1. Ta2Co5NiAl4 (I4/mmm): MACE-MPA-0 (machine-learned potential) shear sound speed (polycrystalline) 2.991 km s⁻¹, Debye temperature derived from elastic moduli 428.5 K
2. PtAg3 (C2/m, No. 12): DFT (PBEsol) shear sound speed (polycrystalline) 1.836 km s⁻¹, Debye temperature derived from elastic moduli 243.9 K
3. HfZr5Si3 (Amm2, No. 38): PET-MAD-S 1.6 (machine-learned potential) shear sound speed (polycrystalline) 3.028 km s⁻¹, Debye temperature derived from elastic moduli 371.4 K
4. Pt9Li2Ag (P-3m1, No. 164): MACE-MPA-0 (machine-learned potential) shear sound speed (polycrystalline) 1.991 km s⁻¹, Debye temperature derived from elastic moduli 269.7 K
5. CaSnGe3O9 (C2): rigid-ion Morse (force field) shear sound speed (polycrystalline) 3.180 km s⁻¹, Debye temperature derived from elastic moduli 441.9 K
6. TaNbCr2B4 (Cm, No. 8): MACE-MPA-0 (machine-learned potential) shear sound speed (polycrystalline) 4.439 km s⁻¹, Debye temperature derived from elastic moduli 680.8 K
7. Co7CuAg2 (Amm2, No. 38): PET-OMat-S (machine-learned potential) shear sound speed (polycrystalline) 2.071 km s⁻¹, Debye temperature derived from elastic moduli 298.3 K
8. Sc10SbAs7Se2 (Pm, No. 6): PET-OMAD-S (machine-learned potential) shear sound speed (polycrystalline) 3.188 km s⁻¹, Debye temperature derived from elastic moduli 386.0 K
9. Ti2CoGa3 (P6_3/mmc, No. 194): DFT (PBEsol) shear sound speed (polycrystalline) 3.673 km s⁻¹, Debye temperature derived from elastic moduli 502.0 K
10. Zn3CuO4 (Pm-3m, No. 221): vdW-DF-C09 shear sound speed (polycrystalline) 3.291 km s⁻¹, Debye temperature derived from elastic moduli 519.1 K
11. Sr2Ni6Sn (C2/m, No. 12): DFT (PBEsol) shear sound speed (polycrystalline) 2.127 km s⁻¹, Debye temperature derived from elastic moduli 280.7 K
12. Cu4Hg2Si2Te5S3 (P1, No. 1): PET-MAD-S 1.6+D3(BJ) (machine-learned potential) shear sound speed (polycrystalline) 1.788 km s⁻¹, Debye temperature derived from elastic moduli 206.4 K
13. Co2Pd3Ni (P3m1, No. 156): DFT (PBEsol) shear sound speed (polycrystalline) 2.624 km s⁻¹, Debye temperature derived from elastic moduli 376.2 K
14. InGa2BP4 (Pm, No. 6): GFN1-xTB (tight binding) shear sound speed (polycrystalline) 3.107 km s⁻¹, Debye temperature derived from elastic moduli 378.1 K
15. Cr3FeCo8 (Cm, No. 8): MEAM (force field) shear sound speed (polycrystalline) 2.647 km s⁻¹, Debye temperature derived from elastic moduli 396.8 K
16. Fe5Co4Si3 (Imm2, No. 44): SevenNet-0 (machine-learned potential) shear sound speed (polycrystalline) 2.547 km s⁻¹, Debye temperature derived from elastic moduli 384.9 K
17. Hf6ZrNbN8 (C2): PET-OMat-S (machine-learned potential) shear sound speed (polycrystalline) 3.255 km s⁻¹, Debye temperature derived from elastic moduli 476.5 K
18. Ga4NbVP2O16 (I-4, No. 82): PET-OMAD-S (machine-learned potential) shear sound speed (polycrystalline) 2.184 km s⁻¹, Debye temperature derived from elastic moduli 275.2 K
19. ordered Ga0.4Al0.6N (Imm2, No. 44): DFT (PBEsol) shear sound speed (polycrystalline) 5.053 km s⁻¹, Debye temperature derived from elastic moduli 755.6 K
20. Cu8Zn2GaGe (P-1, No. 2): MACE-MPA-0 (machine-learned potential) shear sound speed (polycrystalline) 2.012 km s⁻¹, Debye temperature derived from elastic moduli 287.9 K
21. Y4ScSiTe5 (C2/m, No. 12): MACE-MPA-0 (machine-learned potential) shear sound speed (polycrystalline) 2.478 km s⁻¹, Debye temperature derived from elastic moduli 261.4 K
22. Hf5ZrZn2P2 (Cm, No. 8): PET-OMAD-S (machine-learned potential) shear sound speed (polycrystalline) 2.223 km s⁻¹, Debye temperature derived from elastic moduli 278.4 K
23. Mn10B4GaGe (I422, No. 97): PET-OMat-S (machine-learned potential) shear sound speed (polycrystalline) 3.941 km s⁻¹, Debye temperature derived from elastic moduli 594.9 K
24. Ni3PdAl4Pb4 (P-43m): PET-OMat-S (machine-learned potential) shear sound speed (polycrystalline) 1.754 km s⁻¹, Debye temperature derived from elastic moduli 218.1 K
25. Zn2WCu12 (C2/m): PET-OMat-S (machine-learned potential) shear sound speed (polycrystalline) 1.997 km s⁻¹, Debye temperature derived from elastic moduli 288.6 K
26. Sr3CaRh2Ag2N2 (Fmmm, No. 69): DFT (r2SCAN) shear sound speed (polycrystalline) 2.497 km s⁻¹, Debye temperature derived from elastic moduli 298.2 K
27. Y5ScGa2O2 (Amm2): MACE-MPA-0 (machine-learned potential) shear sound speed (polycrystalline) 2.880 km s⁻¹, Debye temperature derived from elastic moduli 347.8 K
28. ZrNbMo2Cr4C4 (I4mm, No. 107): PET-OMat-S (machine-learned potential) shear sound speed (polycrystalline) 4.230 km s⁻¹, Debye temperature derived from elastic moduli 618.1 K
29. Al10AsP7Sb2 (Pm, No. 6): PET-OMat-S (machine-learned potential) shear sound speed (polycrystalline) 3.204 km s⁻¹, Debye temperature derived from elastic moduli 406.0 K
30. La2Fe3CoAs2N2 (Cm, No. 8): MACE-MPA-0 (machine-learned potential) shear sound speed (polycrystalline) 2.586 km s⁻¹, Debye temperature derived from elastic moduli 352.3 K
31. Cu7Ag (P-6m2, No. 187): EAM (force field) shear sound speed (polycrystalline) 2.108 km s⁻¹, Debye temperature derived from elastic moduli 303.8 K
32. TaV5Si2 (P-4m2, No. 115): DFT (r2SCAN) shear sound speed (polycrystalline) 2.931 km s⁻¹, Debye temperature derived from elastic moduli 412.6 K